1. elemental silicon, Zn_Si-Cu_i complex, charge +1, spin 1, about C3v symmetry, nucleus: Si with 3 Si at 2.35 Å, 1 Zn at 2.55 Å and 1 Cu at 2.58 Å, with the most spin, mean of 3 alike: DD-PBE0 on HSE06 geometries (remark: the ground state is unsure; probably depends on the cell's size; the isotropic part lacks core polarization) Fermi-contact hyperfine coupling a for silicon-29 -21.9 MHz, anisotropic ²⁹Si hyperfine constant b (A∥ = a + 2b) -10.8 MHz